Calculated properties

Calculations on CdCN2 (space group I-42d) with PBEsol yield a bulk modulus B_0 of 51 GPa.
Calculations on Rh2ZnGa (space group P4/mmm) with PET-MAD-S 1.6 (machine-learned potential) yield a bulk modulus B_0 of 182 GPa.
Calculations on NbAl5 (space group Cm) with SevenNet-l3i5 (machine-learned potential) yield a bulk modulus B_0 of 93 GPa.
Calculations on MgLu2Ag (space group Fm-3m) with PET-OMat-S (machine-learned potential) yield a bulk modulus B_0 of 55 GPa.
Calculations on LaY2InN (space group P4/mmm) with r²SCAN yield a bulk modulus B_0 of 83 GPa.
With PET-OMat-S (machine-learned potential), we obtain for LiGa3As2Te2 (space group P-4m2) a bulk modulus B_0 of 39 GPa.
With PET-OMat-S (machine-learned potential), we obtain for Ag2TiSeTe2 (space group Cmc21) a bulk modulus B_0 of 38 GPa.
With MACE-MPA-0 (machine-learned potential), we obtain for Nb3Mo4Cu (space group I4/mmm) a bulk modulus B_0 of 215 GPa.
With r²SCAN, we obtain for InPSSe3 (space group P1) a bulk modulus B_0 of 20 GPa.
Calculations on Sr4CaTe5 (space group I4/mmm) with PET-OMat-S (machine-learned potential) yield a bulk modulus B_0 of 32 GPa.
Calculations on Zr4InSnN2 (space group P-6m2) with HSE06 yield a bulk modulus B_0 of 149 GPa.
With PBEsol, we obtain for scandium diboride (space group P6/mmm) (in the unit cell of AlB2) a bulk modulus B_0 of 337 GPa.
With HSE06, we obtain for LaRhAu2 (space group I4/mmm) a bulk modulus B_0 of 119 GPa.
With PBEsol, we obtain for Lu3S4 (space group C2/m) a bulk modulus B_0 of 65 GPa.
Calculations on LaPt2Au (space group P4/mmm) with HSE06 yield a bulk modulus B_0 of 134 GPa.
With r²SCAN, we obtain for GdSnO (space group C2/m) a bulk modulus B_0 of 80 GPa.
With PET-MAD-S 1.6 (machine-learned potential), we obtain for Pb3SnSTe3 (space group R3m) a bulk modulus B_0 of 42 GPa.
With HSE06, we obtain for AgCuPS4 (space group I-4) a bulk modulus B_0 of 41 GPa.
Calculations on La6As2Se3S (space group C2) with PBEsol yield a bulk modulus B_0 of 77 GPa.
With SOGGA11, we obtain for Sr2AuP (space group Fm-3m) a bulk modulus B_0 of 37 GPa.
With LDA, we obtain for ZrVI6 (space group P-31m) (remark: not the ground state) a bulk modulus B_0 of 15 GPa.
Calculations on K2AuBr4 (space group P4/mmm) with optB88-vdW yield a bulk modulus B_0 of 15 GPa.
Calculations on Ti6CSb (space group R-3) with HSE06 yield a bulk modulus B_0 of 142 GPa.
With PET-MAD-S 1.6 (machine-learned potential), we obtain for Ta3WN4 (space group P-6m2) a bulk modulus B_0 of 275 GPa.
With MACE-MPA-0+D3(BJ) (machine-learned potential), we obtain for Ca6Se5 (space group C2/m) a bulk modulus B_0 of 46 GPa.
With PBEsol, we obtain for TiRuAl2 (space group F-43m) a bulk modulus B_0 of 172 GPa.
Calculations on MgRh2AgB (space group P4/mmm) with PBEsol yield a bulk modulus B_0 of 166 GPa.
With r²SCAN, we obtain for CaAs2 (space group P21/m) a bulk modulus B_0 of 51 GPa.
With PET-OMAD-S (machine-learned potential), we obtain for LaAuPb (space group P63mc) a bulk modulus B_0 of 61 GPa.
Calculations on NbMo2 (space group Cmmm) with PET-OMAD-S (machine-learned potential) yield a bulk modulus B_0 of 221 GPa.
Calculations on In3AlP3Bi (space group Cm) with GAM yield a bulk modulus B_0 of 47 GPa.
Calculations on Cu3Rh2Pt (space group P3m1) with PBEsol yield a bulk modulus B_0 of 225 GPa.